Simulation summary

Formula	System	Theory	Remark	Energy of the transition state relative to the gas-phase reactant [eV]
Ir(CH2CHCH2)3* → Ir(CH2CHCH2)2(CH2CCH2)* + H* on Ir(111) precovered with 5.6 CO/nm²	surface cell area 1.61 nm²	optB88-vdW//rev-vdW-DF2	the same calculation in rev-vdW-DF2 missed its lab check on clean surfaces' barriers; the barrier may be too low, as DFT didn't follow the whole path; any barrier to entering the layer is left out	-0.76
acac loss from adsorbed Ru(acac)2(CO)2, giving Ru(acac)(CO)2* and acac*, over Ru(10-15) at a precoverage of 4.1 CH3 per nm²	1.69 nm² cell, acac: acetylacetonate	optB88-vdW//rev-vdW-DF2	the same calculation in rev-vdW-DF2 missed its lab check on clean surfaces' barriers; any barrier to entering the layer is left out; DFT didn't follow the whole path	-1.96
reaction CH3OH* → CH3* + OH* on Mo(110) precovered with 1.1 PhMe per nm²	surface cell area 1.75 nm²	optB88-vdW//rev-vdW-DF2	the same calculation in rev-vdW-DF2 missed its lab check on clean surfaces' barriers; any barrier to entering the layer is left out	0.10
the reaction Rh(MeCp)(chd)* → Rh(cyclo[CH2CHCHCHCHCH])(MeCp)* + H* on Rh(211) precovered with 11.2 H per nm²	1.78 nm² cell, chd: 1,3-cyclohexadiene	RPBE//rev-vdW-DF2	the barrier may be too low, as DFT didn't follow the whole path; DFT didn't follow the whole path	1.36